Calculated properties

r2SCAN with HSE06 band edges gives the Te_i defect in BaGeTeO6 [P-6c2] a number of unpaired spins in charge state +4 of 0.00, a number of unpaired spins in charge state +3 of 1, a number of unpaired spins in charge state +2 of 0.00, a number of unpaired spins in charge state +1 of 1 and a number of unpaired spins in charge state 0 of 0.00.

HSE06 predicts that the Nb_Ti defect in layered perovskite Ti2Ca3O7 (remark: further charges may be stable) has a (+1/0) defect level above the top of the valence band of 4.06 eV and a (+1/0) defect level below the bottom of the conduction band of 0.00 eV.